The (C_{O} + S_{O}) complex in beta-Ga2O3 (C2/m) (charge +1, spin 1/2, on the O site with 3 Ga at a mean 1.91 Å and the O site with 3 Ga at a mean 1.91 Å, about C1 symmetry, nucleus: Ga with 5 O at 1.92 to 2.09 Å and 1 S at 2.35 Å, 3.32 Å from the atom with the most spin) was studied in PBEsol on HSE06 geometries (remark: this charge is never the stable one), where its ⁶⁹Ga nuclear quadrupole coupling eQV_zz/h equals 6.91 MHz and its Voronoi atomic spin population ρ equals 0.012 electrons. Within PBEsol on HSE06 geometries, the (Cd_{Ga} + Ge_{Ga}) complex in GaN (charge +1, spin 1/2, about C1 symmetry, nucleus: Ga with 4 N at 1.93 to 1.95 Å, 1.95 Å from the atom with the most spin, the lower in isotropic coupling's size of 2 such) is found to have a ⁶⁹Ga nuclear quadrupole coupling eQV_zz/h of 10.3 MHz and a Voronoi atomic spin population ρ of -0.001 electrons. The (Ga_{Al} + H_{i}) complex in corundum (Al2O3) (charge 0, spin 1/2, about C3 symmetry, nucleus: Ga with 1 H at 1.86 Å and 6 O at 1.93 to 2.05 Å, part of the defect, 1.86 Å from the atom with the most spin) was studied in DD-PBE0 on HSE06 geometries (remark: this charge is never the stable one), where its ⁶⁹Ga nuclear quadrupole coupling eQV_zz/h equals 1.16 MHz and its Voronoi atomic spin population ρ equals 0.004 electrons. The (As_{Si} + Ga_{Si}) complex in quartz (SiO2) (P3_221) (charge -1, spin 1/2, about C1 symmetry, nucleus: Ga with 4 O at 1.80 to 1.82 Å, part of the defect, 3.25 Å from the atom with the most spin) was studied in r²SCAN on HSE06 geometries (remark: this charge is never the stable one), where its ⁶⁹Ga nuclear quadrupole coupling eQV_zz/h equals 7.05 MHz and its Voronoi atomic spin population ρ equals 0.007 electrons.